Crystal	Case	Method	Remark	(-1/-2) charge transition level above the VBM of amorphous In2O3 [eV]
near-interfacial O_i defect in an a-HfO2/a-In2O3 stack	inside the amorphous HfO2 film, 3.0 Å off interface 2, 0 state bonded to 3 hafnium and 1 oxygen, -2 state bonded to 3 hafnium	r²SCAN	one site in one model; a metastable level in HSE06; the same calculation in HSE06 missed its lab check	0.89